Crystal	Space group	Method	Shear modulus [GPa]	Young's modulus [GPa]	Poisson ratio	Density [g/cm³]	Hydrostatic bulk modulus [GPa]	Universal anisotropy index	expt.
AgAu7	Fm-3m	r2SCAN meta-GGA	21.4	61.2	0.43	17.6	148	1.3	-
intermetallic Sr₂Ir	No. 225	r2SCAN meta-GGA	17.1	45.0	0.32	6.51	41.2	2.9	-
holmium ruthenium boride HoRuB₄	No. 55	r2SCAN meta-GGA	193	455	0.18	8.54	236	0.06	-
intermetallic V₃W₂Mo₃	No. 71	r2SCAN meta-GGA	96.7	258	0.33	11.4	257	0.47	-
copper aluminum oxide CuAl₂O₄	No. 141	r2SCAN meta-GGA	89.6	235	0.31	4.62	200	0.33	CuAl2O4 (spinel, Fd-3m): density 4.625 g/cm³ (X-ray density)
intermetallic Co₃Pt₅	No. 123	r2SCAN meta-GGA	98.3	259	0.32	17.3	238	0.83	-
intermetallic YZnAl	No. 194	r2SCAN meta-GGA	60.1	143	0.19	4.85	73.2	0.50	-
La3InSn4	Fmm2	r2SCAN meta-GGA	37.2	91.4	0.23	7.04	56.2	0.13	-
bismuth copper tungsten oxide BiCuW₂O₈	No. 2	r2SCAN meta-GGA	45.3	117	0.29	7.98	79.8	1.3	-
zinc cobalt iridium oxide ZnCoIrO₆	No. 163	r²SCAN+U	67.9	178	0.31	7.50	149	0.69	-
intermetallic SrSc₂Pt₃	No. 123	r2SCAN meta-GGA	37.1	99.4	0.34	10.6	104	0.30	-
Ca2LaAg2Ge2	R-3m	r2SCAN meta-GGA	35.3	85.3	0.21	5.63	42.1	0.92	-